Computed values

- Sr2CuO2Br (space group R-3m): r²SCAN density 4.36 g/cm³, energy above competing phases -5 meV/atom, cohesive energy 4.70 eV/atom
- AlB2-type TiB2: r²SCAN+rVV10 density 4.53 g/cm³, cohesive energy 6.95 eV/atom, states at Fermi level 0.122 per eV per atom; vs experiment: density = 4.5 g/cm³ (whisker), cohesive energy = 6.53 eV per atom (hexagonal, atomization energy from thermochemical data at 298 K)
- Ca2MgIr2 (space group Immm): r²SCAN density 7.57 g/cm³, energy above competing phases 15 meV/atom, cohesive energy 4.45 eV/atom, states at Fermi level 0.51 per eV per atom
- Cu26Pb (space group Fm-3m): r²SCAN density 9.55 g/cm³, energy above competing phases 57 meV/atom, cohesive energy 3.80 eV/atom, states at Fermi level 0.21 per eV per atom